Calculated properties

Within GW (G0W0 from r2SCAN), C10H16N2O8Pd in P1, No. 1 (under 1 GPa) is found to have a calculated E_g of 5.44 eV.
NbSe in P4/nmm was studied in hybrid DFT (HSE06), where its calculated E_g equals 0.00 eV.
InO4V-III ((001) biaxial strain, ε = +3%) was studied in DD-r2SCANH, where its calculated E_g equals 5.90 eV.
LiF2H in R-3m was studied in GW (G0W0 from PBE), where its calculated E_g equals 12.69 eV.
Within N12-SX, C5H6N2O4 in P-1, No. 2 (under 6 GPa) is found to have a calculated E_g of 4.34 eV.
Within r2SCANh, Mg5SSeTe3 in R3m is found to have a calculated E_g of 2.77 eV.
RhV in P4/mmm, No. 123 (uniaxially strained by +1% along [100]) was studied in HISS, where its calculated E_g equals 0.00 eV.
Within hybrid DFT (HSE06), NiPtSi2Zr2 in R3m, No. 160 is found to have a calculated E_g of 1.26 eV.